the aqueous cleavage of the Ti-N bond of Ti(NH2)3-NHTi(NH2)3 (a cluster model of a nitrogen-rich nitride of Ti) by HF (3 additional explicit waters, etchant concentration 1 mol/L, via initial coordination of the entering group to the metal) was studied in r2SCAN-D4/SMD//B3LYP-D4 (remark: this method missed its lab check; the change with temperature is unreliable; the metal has fewer neighbors than in many solids, so may react far more easily than its film; the metal may hold too few waters; ωB97M-V's barriers on metals are below measured ones; forms with a further bridge, which can be much lower, were left out), where its log10 of the Eyring rate constant per bond (s⁻¹) at 80 °C and 1 M etchant equals 7.0.